Simulation summary

| formula | case | functional | remark | result |
|---|---|---|---|---|
| clean NiSi(010) (Pnma setting, b the shortest axis) | reaction MoO2Cl2 → MoOCl2* + O* at a full inhibitor layer of aniline (bound by aniline → C6H6N* + H*; 2.7 per nm²), simulation cell cross-section 1.13 nm² | r2SCAN+rVV10 | the slab has a lower form | partial charge of the reacting Mo atom at the transition state from Bader analysis 1.78 e; partial charge of the reacting O atom at the transition state from Bader analysis -1.61 e |
| bare copper(110) | reaction MoCl5 → MoCl4* + Cl*, simulation cell cross-section 1.08 nm² | r2SCAN+rVV10 | the saddle may be that of another motion | partial charge of the reacting Mo atom at the transition state from Bader analysis 1.36 e; partial charge of the reacting Cl atom at the transition state from Bader analysis -0.55 e |
| amorphous SiO2 with 4.1 OH per nm² | reaction O-H* + MoO2Cl2 → O-MoO2Cl* + HCl at a full inhibitor layer of (dimethylamino)dimethyl(3,3,3-trifluoropropyl)silane (bound by SiMe2(C2H4CF3)(NMe2) + H* → SiC5H10F3* + C2H7N; 2.1 per nm²), 1.45 nm² cell | r2SCAN+rVV10 | an unconfirmed saddle; one patch of a glass that a learned potential made; the slab has a lower form | partial charge of the reacting Mo atom at the transition state from Bader analysis 2.57 e; partial charge of the reacting Cl atom at the transition state from Bader analysis -0.44 e |
| Mo(110) with a (2×1) overlayer of 0.5 ML O in threefold hollow sites | reaction RuCp2 → C10H9Ru* + H* (by C-H scission, on the surface's metal atoms; RuCp2 = bis(cyclopentadienyl)ruthenium), simulation cell cross-section 1.12 nm² | r2SCAN+rVV10 | - | partial charge of the reacting Mo atom at the transition state from Bader analysis 0.61 e; partial charge of the reacting C atom at the transition state from Bader analysis -0.43 e; partial charge of the reacting H atom at the transition state from Bader analysis -0.09 e |